zinc-blende AlAs [F-43m] by GW (G0W0 from PBE) → computed band gap 2.02 eV; vs lab value: band gap 2.15 eV (300 K)
AsB2N [P-4m2, No. 115], +2% biaxial strain in the (001) plane by HSE06 → computed band gap 0.84 eV